1. luzonite-type Ga0.75Al0.25As, Ru on the Ga site (Ru_Ga), alloy with an ordered atomic arrangement: r2SCAN meta-GGA nearest-neighbour distance dNN of Ru (neighbour: As), charge +1 2.38 Å, Ru off-site displacement, q = +1 0.01 Å, nearest-neighbour distance dNN of Ru (neighbour: As), charge 0 2.40 Å, Ru off-site displacement, q = 0 0.11 Å, nearest-neighbour distance dNN of Ru (neighbour: As), charge -2 2.42 Å, Ru off-site displacement, q = -2 0.01 Å